We ran r2SCAN+rVV10 shifted to the HSE06 gap on C$_2$H$_6$N$_4$NaO$_4$P (space group C2/c, monoclinic) and found that its refractive index at long wavelengths is 1.61, its electronic permittivity is 2.59, its refractive index at 589 nm is 1.63, its birefringence at long wavelengths is 0.083, its birefringence at 589 nm is 0.088 and its Abbe number is 54. We ran r2SCAN+rVV10 shifted to the HSE06 gap on ordered HfSe$_{1.5}$S$_{0.5}$ (space group Pmn2$_1$, orthorhombic) and found that its refractive index at long wavelengths is 2.99, its electronic permittivity is 8.97, its refractive index at 589 nm is 3.76, its birefringence at long wavelengths is 0.529, its birefringence at 589 nm is 1.130 and its onset of direct absorption at 1 per μm is 2.19 eV. We ran r2SCAN shifted to the HSE06 gap on InCu$_3$BaS$_4$ (space group Ama2, orthorhombic) and found that its refractive index at long wavelengths is 2.56, its electronic permittivity is 6.54, its refractive index at 589 nm is 2.84, its birefringence at long wavelengths is 0.015, its birefringence at 589 nm is 0.141 and its onset of direct absorption at 1 per μm is 2.14 eV. When BaGa2Te2S2 (space group Cccm) is calculated with r2SCAN+rVV10 shifted to the HSE06 gap, the refractive index at long wavelengths is 2.46, the electronic permittivity is 6.04, the refractive index at 589 nm is 2.66, the birefringence at long wavelengths is 0.342, the birefringence at 589 nm is 0.507 and the onset of direct absorption at 1 per μm is 2.79 eV.